Crystal	System	Theory	q_IAO(central Ti) [e]	Charge of the departing O atom in the intrinsic atomic orbital basis [e]
third transition state in the aqueous cleavage of the Ti-O bond of Ti(OSiH3)2(OH)-OSiH3 (a cluster model of a silicate of Ti) by HF with H3O⁺	3 further explicit waters, etchant at 1 mol/L, its parts already together, a path on which the metal first binds the new group; at this point: Ti-O breaks	ωB97M-V/SMD//B3LYP-D4	1.56	-0.89